First-principles data

Formula; Symmetry; System; Method; Result
rhombohedral Ga2Ca3S6; R-3m, #166; -; DD-RSH-CAM with spin-orbit coupling; computed energy gap 2.34 eV
La2Ni4SnSb3; P-4m2; (112) surface, no spin; DFT (r2SCAN); vacuum work function 3.97 eV